We ran PBEsol ΔSCF on r2SCAN+rVV10 geometries on a surface Ti atom (bonded to 5 N, and to S of the adsorbate; level with the adsorbate-free surface's top heavy atom) beside intact adsorbed COS on pristine TiN (100) facet (adsorbed at an areal density of 0.86/nm²) (remark: its lab check passed, but had no case like this; its calibration, in a metal, may not carry over) and found that its BE(Ti 2p3/2) relative to the Fermi edge with single-line experimental calibration is 454.82 eV.